Calculated properties

When Sn₂GePb₅ (#25) is calculated with PBE (remark: doubtful: it includes the strain energy of another functional's geometry), the E_form is 0.23 eV atom⁻¹.
We ran r²SCAN on the indium gold oxide InAuO (#67) (remark: doubtful: it includes the strain energy of another functional's geometry) and found that its E_form is -0.34 eV atom⁻¹.
When Hf₂ZrGeO₈ (#115) is calculated with PBE, the E_form is -2.89 eV atom⁻¹.
When hafnium germanate (HfGeO₄) (#119) is calculated with r²SCAN (remark: doubtful: it includes the strain energy of another functional's geometry), the E_form is -2.67 eV atom⁻¹.
When the molybdenum ruthenium germanide MoRuGe₂ (#4) is calculated with rSCAN, the E_form is -0.16 eV atom⁻¹.
When Mg₃Zn₃TeS₂Se₃ (#157) is calculated with LDA, the E_form is -0.92 eV atom⁻¹.
We ran r²SCAN on Be₂Pd₃ intermetallic (#69) and found that its E_form is -0.56 eV atom⁻¹.
When Cr2AlSbSe6 (R3) is calculated with MACE-MPA-0 (machine-learned potential), the E_form is -0.51 eV atom⁻¹.
When WC-type niobium nitride (#187) is calculated with SCAN (remark: doubtful: it includes the strain energy of another functional's geometry), the E_form is -1.36 eV atom⁻¹. In experiments on NbN (phase not stated), the formation enthalpy is -56.2 kcal/mol (298 K).
We ran PBE on Ga2GeSiO7 (Cm) (remark: doubtful: it includes the strain energy of another functional's geometry) and found that its E_form is -1.96 eV atom⁻¹.
We ran PBE on Mo12NiSi3 (Pmmm) and found that its E_form is -0.24 eV atom⁻¹.
We ran PBE on Hf₂CN (#123) (remark: doubtful) and found that its E_form is -1.45 eV atom⁻¹.
We ran PBEsol on HfGe₂SiO₈ (#6) and found that its E_form is -2.43 eV atom⁻¹.
When Mg5HgO6 (Cmmm) is calculated with BLYP (remark: doubtful: it includes the strain energy of another functional's geometry), the E_form is -2.39 eV atom⁻¹.
When Mo3RuCN3 (P3m1) is calculated with SevenNet-l3i5 (machine-learned potential), the E_form is -0.11 eV atom⁻¹.
We ran PBE+U on the europium platinum carbide Eu₃Pt₇C₂ (#166) and found that its E_form is -0.35 eV atom⁻¹.
When Si₄GeSn₃ (#8) is calculated with PET-MAD-S 1.6 (machine-learned potential), the E_form is 0.15 eV atom⁻¹.
When the tin titanium selenide SnTiSe₄ (#164) is calculated with PBE+D3(BJ), the E_form is -0.53 eV atom⁻¹.
We ran SevenNet-l3i5 (machine-learned potential) on zinc metastannate (ZnSnO₃) (#155) (R32 phase prior to relaxation) and found that its E_form is -1.50 eV atom⁻¹.
We ran PBE on the calcium titanium lead oxide Ca₂TiPbO₆ (#123) and found that its E_form is -2.20 eV atom⁻¹.
When the yttrium lutetium oxide YLuO₃ (#11) is calculated with PBEsol, the E_form is -3.71 eV atom⁻¹.
We ran PBEsol on the bismuth selenide Bi₄Se₃ (#166) and found that its E_form is -0.27 eV atom⁻¹.
We ran rVV10 on the cadmium zinc sulfide CdZnS₂ (#187) and found that its E_form is -0.52 eV atom⁻¹.
When a nanosheet of bismuth selenide Bi₃Se₄ is calculated with WC, the E_form is -0.29 eV atom⁻¹.
We ran SevenNet-l3i5 (machine-learned potential) on Hf₅CN₄ (#166) and found that its E_form is -1.67 eV atom⁻¹.
We ran LDA on TiTaW₂Mo₄ intermetallic (#123) and found that its E_form is -0.15 eV atom⁻¹.
We ran rSCAN on the titanium chromium germanide TiCr₂Ge₆ (#21) (remark: doubtful: it includes the strain energy of another functional's geometry) and found that its E_form is 0.00 eV atom⁻¹.
When LaNbO4 (Pmc21) is calculated with PBE, the E_form is -2.93 eV atom⁻¹.
When TaAl intermetallic (#12) is calculated with PET-OMAD-S (machine-learned potential), the E_form is -0.14 eV atom⁻¹. Experimentally, TaAl (phase not stated) has a formation enthalpy of -19.2 kcal/mol (298 K).
We ran PBE+D3(BJ) on Re2SSe3 (P3m1) and found that its E_form is -0.18 eV atom⁻¹.
We ran r2SCAN+D3(BJ) on WSTe (#160) and found that its E_form is -0.47 eV atom⁻¹.
When SiZrO₄ (#115) is calculated with PBE, the E_form is -2.50 eV atom⁻¹. In the lab, SiZrO4 (phase not stated) shows a formation enthalpy of -2034.7 kJ/mol (298 K).